DFT results

Calculations on the reaction Zr(CH3)* → Zr(CH2)* + H* on Al-terminated D023-ZrAl3(110) with r2SCAN+rVV10//rev-vdW-DF2 (remark: this method puts whole depositions too far uphill) yield a reaction energy E_rxn, non-interacting separate adsorbates of 0.15 eV.

With r2SCAN on HSE06 geometries, we obtain for P on Si's site next to Si on Hf's site in HfSiO4 (I41/amd) (charge 0, spin 1/2, about C1 symmetry, nucleus: P with 4 O at 1.50 to 1.57 Å, part of the defect, 3.39 Å from the atom with the most spin) (remark: the isotropic part lacks core polarization) an isotropic hfcc a(³¹P) of 0.22 MHz and an anisotropic part of the ³¹P hyperfine tensor, (A∥ − a_iso)/2 of 2.04 MHz.